Computed values

- CdHgSTe (No. 25), P_Te center, 12.5% P substitution: DFT-PBEsol calculated highest occupied to lowest unoccupied eigenvalue gap 0.000 eV